DFT results

| Crystal | Space group | Functional | Result |
|---|---|---|---|
| Sc2Pt4AlSi3 | P-4m2 | r²SCAN | Al quadrupolar coupling constant C$_Q$ (absolute value) 3.95 MHz; max. NQR freq. (Al) 1.19 MHz |
| Zn$_2$ZrSc | Cmcm, #63 | r²SCAN | Zr quadrupolar coupling constant C$_Q$ (absolute value) 9.26 MHz; max. NQR freq. (Zr) 2.78 MHz; electric field gradient V$_{zz}$ at Zn -1.17 ×10²¹ V/m²; EFG asymmetry (Zn) 0.64; Zn quadrupolar coupling constant C$_Q$ (absolute value) 3.44 MHz; max. NQR freq. (Zn) 0.966 MHz |
| Nb2Pd8Ge | Immm | r²SCAN | Ge quadrupolar coupling constant C$_Q$ (absolute value) 45.1 MHz; max. NQR freq. (Ge) 7.22 MHz |
| ScMgRh5P2 | P4/mmm | r²SCAN | Mg quadrupolar coupling constant C$_Q$ (absolute value) 0.914 MHz; max. NQR freq. (Mg) 0.274 MHz; electric field gradient V$_{zz}$ at P 3.45 ×10²¹ V/m²; EFG asymmetry (P) 0.00 |
| Ba2Au2In | Cmmm | r²SCAN | In quadrupolar coupling constant C$_Q$ (absolute value) 84.8 MHz; max. NQR freq. (In) 13.0 MHz |
| AlCrSbO6 | P4_2nm, No. 102 | r2SCAN+U | Cr quadrupolar coupling constant C$_Q$ (absolute value) 35.9 MHz; max. NQR freq. (Cr) 18.2 MHz; electric field gradient V$_{zz}$ at Sb 4.27 ×10²¹ V/m²; EFG asymmetry (Sb) 0.41; Sb quadrupolar coupling constant C$_Q$ (absolute value) 56.1 MHz; max. NQR freq. (Sb) 16.3 MHz |
| Cu$_2$La$_2$Sr | P4/mbm, #127 | r²SCAN | La quadrupolar coupling constant C$_Q$ (absolute value) 29.2 MHz; max. NQR freq. (La) 5.99 MHz; electric field gradient V$_{zz}$ at Cu -4.45 ×10²¹ V/m²; EFG asymmetry (Cu) 0.46; Cu quadrupolar coupling constant C$_Q$ (absolute value) 23.7 MHz; max. NQR freq. (Cu) 12.2 MHz |
| VCoPt3 | C2/c | r²SCAN | Co quadrupolar coupling constant C$_Q$ (absolute value) 45.9 MHz; max. NQR freq. (Co) 9.15 MHz |